tetragonal KCrF3 / r2SCAN+U / crystallographic density Dx: 3.35 g/cm³ / energy above the convex hull of competing phases: 47 meV/atom
tetragonal KCuMoS4 in P4/nbm / r²SCAN / crystallographic density Dx: 2.97 g/cm³ / energy above the convex hull of competing phases: 21 meV/atom / atomization energy per atom: 4.00 eV/atom
RbNi2O4 in R-3m / r2SCAN+U / crystallographic density Dx: 4.80 g/cm³ / energy above the convex hull of competing phases: 43 meV/atom
monoclinic BaSF in C2/m / r2SCAN+rVV10 / crystallographic density Dx: 4.67 g/cm³ / energy above the convex hull of competing phases: -26 meV/atom / atomization energy per atom: 5.05 eV/atom
LiGeN in R-3m / r2SCAN+rVV10 / crystallographic density Dx: 4.12 g/cm³ / atomization energy per atom: 3.69 eV/atom
NbOBr2 in C2 / PBE / crystallographic density Dx: 4.07 g/cm³ / energy above the convex hull of competing phases: -50 meV/atom / atomization energy per atom: 4.81 eV/atom
zircon-type LuPO4 / r²SCAN / crystallographic density Dx: 6.52 g/cm³ / energy above the convex hull of competing phases: -177 meV/atom / atomization energy per atom: 6.44 eV/atom; vs expt.: density 6.53 g/cm³
orthorhombic Sc2V3F15 in Pmm2 / r2SCAN+U / crystallographic density Dx: 2.78 g/cm³ / energy above the convex hull of competing phases: 20 meV/atom